- Ge$_2$NiY(001) surface [#63], 4.1 Å thick layer: HSE03 density of states within about 0.2 eV of the Fermi level 0.599 states/eV per atom
- Nb4VRu [P4/mmm], (110) surface, 11.2 Å film: BEEF-vdW (remark: doubtful) density of states within about 0.2 eV of the Fermi level 1.070 states/eV per atom